Simulation summary

Compound & Symmetry & System & Functional & Remark & Work function Φ [eV] \\
\hline
B$_2$NP (11$\bar{2}$0) surface & R3m, #160 & 4.3 Å thick & r2SCAN & doubtful & 5.57 \\